Calculated properties

Ti2VMoC4 (space group R3m) / HSE06 / mean atomic volume 9.6 Å³ per atom
ordered In0.2Ga0.8Sb (space group R3m) / r2SCAN / mean atomic volume 30.1 Å³ per atom
Ti8CN (space group Fm-3m) / HSE06 / mean atomic volume 14.5 Å³ per atom
Hf3TaCN3 (space group P3m1) / PET-OMat-S (machine-learned potential) / mean atomic volume 11.6 Å³ per atom